DFT results

r2SCAN+rVV10 gives GaZn3O4 in #121 a N(E) within ~0.2 eV of E_F of 0.096 states/eV per atom.
HSE06 gives LaCd2Ca in #225 a N(E) within ~0.2 eV of E_F of 0.516 states/eV per atom and a mean carrier speed at the Fermi energy of 6.296 10⁵ m/s.
MS1 predicts that CdNaCs2F6 in #225 (+3.6% biaxial strain in the (001) plane) has a N(E) within ~0.2 eV of E_F of 0.890 states/eV per atom, an elastic strain energy of 7.002 meV/atom and an average in-plane stress (tensile positive) of 1.811 GPa.
rev-vdW-DF2 gives NbRu2Ge in Fm-3m a N(E) within ~0.2 eV of E_F of 1.498 states/eV per atom and a mean carrier speed at the Fermi energy of 1.845 10⁵ m/s.
PBEsol gives AlTiMg2 in #123 (on the lattice of Mg2TiSn) a N(E) within ~0.2 eV of E_F of 0.625 states/eV per atom, a mean carrier speed at the Fermi energy of 3.545 10⁵ m/s, an intraband plasma frequency ω_p (isotropic average) of 3.614 eV, a free-carrier plasma energy in the ab plane of 3.796 eV, a ħω_p,c of 3.219 eV and an orientation-averaged ρλ product of 16.80 10⁻¹⁶ Ω m².
vdW-DF-cx predicts that GaIr2TiLa in #119 has a N(E) within ~0.2 eV of E_F of 0.820 states/eV per atom.
rev-vdW-DF2 gives NiMoTi2 in #123 a N(E) within ~0.2 eV of E_F of 0.923 states/eV per atom and a mean carrier speed at the Fermi energy of 2.885 10⁵ m/s.
HSE12 predicts that TaZrTiSe6 in #156 (+1.5% biaxial strain in the (0001) plane) has a N(E) within ~0.2 eV of E_F of 0.282 states/eV per atom.
rSCAN predicts that GaCuPdIr in #216 has a N(E) within ~0.2 eV of E_F of 0.335 states/eV per atom and a mean carrier speed at the Fermi energy of 5.918 10⁵ m/s.
r2SCAN gives Ga2La3 in #139 (+3% biaxial strain in the (001) plane) a N(E) within ~0.2 eV of E_F of 1.231 states/eV per atom and an average in-plane stress (tensile positive) of 1.021 GPa.
PBEsol gives Hf4CF3 in Pm-3m a N(E) within ~0.2 eV of E_F of 0.559 states/eV per atom.
rev-vdW-DF2 gives GaSrN in #129 (-3% uniaxial strain along [100]) a N(E) within ~0.2 eV of E_F of 0.174 states/eV per atom, an elastic strain energy of 5.045 meV/atom and a uniaxial stress σ (positive in tension) of -2.904 GPa.